First-principles data

Task: estimate the rVV10 result for CsCl-type LiHg (space group Pm-3m).
Answer: density of states within about 0.2 eV of the Fermi level 0.322 states/eV per atom and mean Fermi velocity 11.38 10⁵ m/s

Q: What does r2SCAN+rVV10 give for CsLiAg2Cl6 (space group I-4m2) (at 1.5 GPa)?
A: The calculated band gap is 0.00 eV.